## BaSrTiMnSe6 (space group P3m1, #156)
TM results
remark: doubtful: it includes the strain energy of another functional's geometry
Ba2TiMnSe6–Sr2TiMnSe6 mixing energy (P-3m1 endmembers as reference): 1.355 meV per atom